Calculated properties

Within r2SCAN on HSE06 geometries, the sulfur–vacancy pair in diamond-cubic Ge (space group Fd$\bar{3}$m, no. 227) (lattice parameters fixed at measured values, defect charge -1, total spin 1/2, approximate point group Cs) (remark: probably depends on the cell's size; sensitive to the k-mesh) is found to have a summed spin population Σρ(Ge) of 0.99 electrons and a summed spin population Σρ(S) of 0.01 electrons.
Ge on Si's site next to S on O's site in α-quartz SiO2 (space group P3221) (charge +1, spin 1/2, about C1 symmetry) was studied in r2SCAN on HSE06 geometries, where its summed spin population Σρ(Ge) equals -0.01 electrons, its summed spin population Σρ(O) equals 0.23 electrons, its summed spin population Σρ(S) equals 0.78 electrons and its summed spin population Σρ(Si) equals -0.01 electrons.
Within DD-PBE0 on HSE06 geometries, Hg on Ge's site in rutile GeO2 (space group P42/mnm) (charge 0, spin 1, about D2h symmetry) is found to have a summed spin population Σρ(Ge) of -0.01 electrons, a summed spin population Σρ(Hg) of 0.53 electrons and a summed spin population Σρ(O) of 1.47 electrons.
Interstitial vanadium (V, which isn't a vacancy) in zinc-blende SiGe (space group F-43m) (an ordered alloy, charge +1, spin 2, about Td symmetry) was studied in r2SCAN on HSE06 geometries (remark: the ground state is unsure; a mean over unlike nuclei or directions), where its summed spin population Σρ(Ge) equals 0.67 electrons, its summed spin population Σρ(Si) equals 0.62 electrons and its summed spin population Σρ(V) equals 2.71 electrons.